WC predicts that trigonal GeSi4Sn3 (space group P3m1, #156) has a N(E) within ~0.2 eV of EF of 0.027 states/eV per atom.

BEEF-vdW predicts that orthorhombic Al3Mo4 (space group Fmmm, #69) has a N(E) within ~0.2 eV of EF of 0.571 states/eV per atom.

r²SCAN predicts that Ni2GeSi (space group Pmc21) (+1.6% uniaxial strain along [100], other dimensions held) (remark: doubtful: the k-mesh, or the interpolation on it, may be too coarse) has a N(E) within ~0.2 eV of EF of 0.275 states/eV per atom.

r²SCAN predicts that FeAlGe (space group P42/mmc) has a N(E) within ~0.2 eV of EF of 0.547 states/eV per atom, an arithmetic mean of the Voigt and Reuss shear moduli of 88.43 GPa, an aggregate Young's modulus Y (VRH) of 221.5 GPa, an energy relative to the P4/nmm phase of 93.38 meV per atom, a Poisson's ratio (Hill) of 0.252 and a longitudinal sound velocity vl (polycrystalline) of 6.688 km s⁻¹.

r²SCAN gives rhombohedral BGa4N4Sb (space group R3m, #160) a N(E) within ~0.2 eV of EF of 0.077 states/eV per atom.

r²SCAN predicts that hexagonal CoRu9 (space group P-6m2, #187) has a N(E) within ~0.2 eV of EF of 0.838 states/eV per atom, a spin polarization around the Fermi energy of -5.50 % and a maximum site-projected spin moment of 1.770 Bohr magnetons.

TM predicts that monoclinic PtSe3TeTi (space group Cm, #8) (pressurized to 1.5 GPa) has a N(E) within ~0.2 eV of EF of 0.230 states/eV per atom.

HSE predicts that orthorhombic IrNiSr (space group Imma, #74) (uniaxially strained by +1.6% along [100]) has a N(E) within ~0.2 eV of EF of 0.489 states/eV per atom, an energy relative to the unstrained structure of 1.990 meV per atom and a uniaxial stress σ (positive in tension) of 2.226 GPa.